DFT results

PbY2O2 (I4/mmm) by r2SCAN -> interband ε2 (0.5 eV) 4.5, interband ε2 (0.75 eV) 1.4, interband ε2 (1 eV) 0.74, interband ε2 (1.25 eV) 0.44, interband ε2 (1.5 eV) 0.29, interband ε2 (2 eV) 0.15
Y6AlS4 (Cmcm) by r2SCAN -> interband ε2 (3 eV) 5.2, interband ε2 (5 eV) 4.4
Ta2WFe (P4/mmm) by r2SCAN -> interband ε2 (3 eV) 19, interband ε2 (5 eV) 15
PdAg2F (P4/mmm) by r2SCAN -> interband ε2 (3 eV) 6.4, interband ε2 (5 eV) 4.5
Y5Mg4Zn (P4/mmm) by r2SCAN -> interband ε2 (0.5 eV) 42, interband ε2 (0.75 eV) 23, interband ε2 (1 eV) 19, interband ε2 (1.25 eV) 21, interband ε2 (1.5 eV) 22, interband ε2 (2 eV) 16
La3GaSn6 (Cmmm) by r2SCAN -> interband ε2 (0.5 eV) 96, interband ε2 (0.75 eV) 57, interband ε2 (1 eV) 42, interband ε2 (1.25 eV) 32, interband ε2 (1.5 eV) 24, interband ε2 (2 eV) 19
La2GaSb (Cmcm) by r²SCAN+rVV10 -> interband ε2 (3 eV) 11, interband ε2 (5 eV) 9.0
YMgRhIr (F-43m) by r2SCAN -> interband ε2 (3 eV) 8.1, interband ε2 (5 eV) 7.4
PrPdSb (P6_3/mmc) by r2SCAN -> interband ε2 (3 eV) 13, interband ε2 (5 eV) 8.7
LaZn3 (Pmmn) by r2SCAN -> interband ε2 (0.5 eV) 61, interband ε2 (0.75 eV) 45, interband ε2 (1 eV) 39, interband ε2 (1.25 eV) 33, interband ε2 (1.5 eV) 21, interband ε2 (2 eV) 19
Ti6TaNb2 (Ibam) by r2SCAN -> interband ε2 (3 eV) 21, interband ε2 (5 eV) 10
TiV5Mo2 (I4/mmm) by r2SCAN -> interband ε2 (3 eV) 22, interband ε2 (5 eV) 11